Computed values

Q: What does r²SCAN give for GaN2Ti4 (Cmcm, orthorhombic)?
A: The formation energy per atom is -1.38 eV/atom.

Q: What does r²SCAN+rVV10 give for alpha-tin(II) selenide (Pnma, orthorhombic)?
A: The formation energy per atom is -0.48 eV/atom.
In the lab, it shows a formation enthalpy of -92 kJ/mol (298 K).

Q: What does r²SCAN+rVV10 give for ordered W0.5Mo0.5SeS (P-3m1, trigonal)?
A: The formation energy per atom is -0.82 eV/atom.

Q: What does r²SCAN give for BiCa2O6Sc (P21/c, monoclinic)?
A: The formation energy per atom is -2.68 eV/atom.

Task: estimate the r²SCAN result for BiO2Pr2 (I4/mmm, tetragonal).
Answer: formation energy per atom -2.78 eV/atom

Task: estimate the r²SCAN result for FPrS (P4/nmm, tetragonal).
Answer: formation energy per atom -3.35 eV/atom

Q: What does r²SCAN give for Na2Li(NH2)3 (P42/m)?
A: The formation energy per atom is -0.47 eV/atom.

Task: estimate the r²SCAN result for BaO (barium monoxide) (P63/mmc, hexagonal).
Answer: formation energy per atom -2.75 eV/atom
Experimentally, BaO (Fm-3m) has a formation enthalpy of -554 kJ/mol, or -2.87 eV/atom (298 K).